Calculated properties

According to rMS-RPBEl, TaAlW₂ [Fm3̄m, no. 225] has an energy of formation of 0.13 eV per atom.
At the rVV10 level, AuBiOSe [P4/nmm] shows an energy of formation of -0.59 eV per atom.